Simulation summary

When a 2D form of bismuth telluride (R-3m, rhombohedral) (3L) is calculated with r2SCAN+D3(BJ), the E_vac − E_CBM is 4.39 eV. Experimentally, Bi2Te3 (R-3m) has an electron affinity of 5.2 eV.
When ordered AlP0.5As0.5 (P-4m2, tetragonal) is calculated with GFN1-xTB (tight binding), the max. Γ phonon freq. (computed cell) is 389.3 cm⁻¹.